| crystal | case | method | shortest Co–Se separation, defect charge +2 [Å] | shortest Co–Se separation, defect charge +1 [Å] |
|---|---|---|---|---|
| gamma-indium monoselenide | interstitial cobalt | DFT-HSE06 | 2.39 | 2.60 |